First-principles data

one-shot HSE06 on r2SCAN+rVV10 orbitals and geometries run on free-standing (100) slab of tetragonal (P42/nmc) Hf0.5Zr0.5O2 with 8 cation layers, Miller indices for a 3.6 × 3.6 × 5.2 Å cell, alternating Hf and Zr planes, 1 × (3 O → 2 N) per face per 37 Å² cell (remark: this method missed its lab check; it may have no barrier to the lower form; only metastable; the k-mesh can miss a band edge) finished: ionisation energy (from the bulk band edge, face with the higher vacuum level) = 7.16 eV, ionisation energy (from the bulk band edge, face with the lower vacuum level) = 6.93 eV
r2SCAN+rVV10 run on free-standing (111) slab of monoclinic (P21/c) HfO2 with 6 cation layers, unpassivated slab, 1 Si in place of Hf per 49 Å² in-plane cell, dopants in the innermost layers (remark: not checked against measurements; the k-mesh can miss a band edge) finished: ionisation energy (face with the higher vacuum level) = 7.16 eV, ionisation energy (face with the lower vacuum level) = 6.87 eV, electron affinity (face with the higher vacuum level) = 2.77 eV, electron affinity (face with the lower vacuum level) = 2.48 eV, calculated band gap (counting any surface states) = 4.39 eV
one-shot HSE06 on r2SCAN+rVV10 orbitals and geometries run on a free-standing (010) film of 6 cation layers cut from brookite (Pbca) TiO2, indexed on a 9.2 × 5.4 × 5.1 Å cell, with 2 HF taken up on each face per 47 Å² cell (remark: this method missed its lab check; sensitive to the arrangement of H; the k-mesh can miss a band edge) finished: ionisation energy (from the bulk band edge, face with the higher vacuum level) = 8.95 eV, ionisation energy (from the bulk band edge, face with the lower vacuum level) = 8.57 eV
one-shot HSE06 on r2SCAN+rVV10 orbitals and geometries run on free-standing (111) slab of monoclinic (P21/c) Hf0.5Zr0.5O2 with 6 cation layers, Hf and Zr in alternate planes, bare, doped with 1 Sr for Hf and 1 O vacancy per 49 Å² cell, dopants in the middle layers (remark: not checked against measurements; the k-mesh can miss a band edge) finished: ionisation energy (face with the higher vacuum level) = 7.91 eV, ionisation energy (face with the lower vacuum level) = 7.55 eV, electron affinity (face with the higher vacuum level) = 2.79 eV, electron affinity (face with the lower vacuum level) = 2.42 eV, calculated band gap (counting any surface states) = 5.12 eV
HSE06 on r2SCAN+rVV10 geometries run on a free-standing (0001) film of 4 cation layers cut from hexagonal (P-3m1) La2O3, indexed on a 3.9 × 3.9 × 6.1 Å cell, 2×2 cell, with 1 H2O taken up on each face per 53 Å² cell (remark: this method missed its lab check; it may have no barrier to the lower form; sensitive to the arrangement of H; only metastable; the k-mesh can miss a band edge) finished: ionisation energy (from the bulk band edge, mean of both faces) = 5.69 eV
r2SCAN+rVV10 run on a free-standing (101) film of 8 cation layers cut from non-polar orthorhombic (Pbcn) HfO2, indexed on a 4.9 × 5.7 × 5.2 Å cell, with 2 H2O taken up on each face per 41 Å² cell (remark: not checked against measurements; sensitive to the arrangement of H; the k-mesh can miss a band edge) finished: ionisation energy (mean of both faces) = 6.95 eV, electron affinity (mean of both faces) = 1.64 eV, calculated band gap (counting any surface states) = 5.31 eV
r2SCAN+rVV10 run on 10-cation-layer free-standing (110) slab of NaCl-type AlN (Fm-3m), double-sided adsorption, 5 H2O per side per (2×2) cell of 46 Å² (remark: not checked against measurements; some molecules are loosely bound and turn easily; sensitive to the arrangement of H; the k-mesh can miss a band edge) finished: ionisation energy (mean of both faces) = 2.98 eV, electron affinity (mean of both faces) = 0.63 eV, calculated band gap (counting any surface states) = 2.35 eV
one-shot HSE06 on r2SCAN+rVV10 orbitals and geometries run on free-standing (001) slab of monoclinic (P21/c) ZrO2 with 6 cation layers, 2×1 cell, bare, 1 Ba on Zr sites and 1 O vacancy per 54 Å² cell, dopants in the outermost cation layer (remark: not checked against measurements; the k-mesh can miss a band edge) finished: ionisation energy (face near the dopants) = 6.51 eV, ionisation energy (far face) = 8.74 eV, electron affinity (face near the dopants) = 1.78 eV, electron affinity (far face) = 4.01 eV, calculated band gap (counting any surface states) = 4.73 eV